Computed values

| compound | system | functional | remark | C_Q (e²qQ/h) of ⁶⁷Zn [MHz] |
|---|---|---|---|---|
| amorphous InGaZnO$_4$ with a low mass density of 5.24 g cm⁻³ | Zn atom (bonded to 3 O; to 4 O without the defect; 2.99 Å from the defect) at interstitial H (charge -1; as a hydroxyl; nearest metals Ga at 2.4 Å, Zn at 2.5 Å, Ga at 2.6 Å, Zn at 2.6 Å and Zn at 3.0 Å) | LAK on r²SCAN geometries | such values missed their lab check; a learned potential made the glass; metals trap two of the electrons, and in HSE06 such forms are almost never as stable as charge +1; includes a lasting rearrangement of the glass | -13.0 |